Computed values

Task: estimate the optB88-vdW result for CsGaF4 (P4/mmm).
Answer: theoretical Eg 5.39 eV

Q: What does HSE06 give for InNbO4 (Cmcm, No. 63)?
A: The theoretical Eg is 4.94 eV.